DFT results

Ag, thin film exposing the (001) face, with a thickness of about 10 Å by DFT (PBE) → electronic density of states near the Fermi level (within about 0.2 eV) 0.261 states/eV per atom
cubic PdSe2 in Pa-3, No. 205, (1 0 0)-oriented surface, film thickness 12.6 Å by DFT (PBEsol) → electronic density of states near the Fermi level (within about 0.2 eV) 0.458 states/eV per atom